With r²SCAN+rVV10, we obtain for the band of the C-C stretch of CH bonded to two C and Ru (mixed with the bend of CH bonded to two C and Ru; 3 modes per cell) at the reacting site before the step O-H* + O-Ru(EtCp)* → (O)2Ru* + EtCpH (earlier: Ru(EtCp)(dmpd) binds at O-H and loses dmpd as Hdmpd; dmpd = 2,4-dimethylpentadienyl) on amorphous SiO2 with a surface OH density of 4.1 nm⁻² (cell area 1.5 nm²) (remark: one small patch, and a learned potential made the glass) a d_avg of the bonds involved in the stretching mode of 1.434 Å, a longitudinal Cartesian force constant between the bonded atoms of 27.5 eV/Å² and a contribution of the assigned motion to the band of 45 %.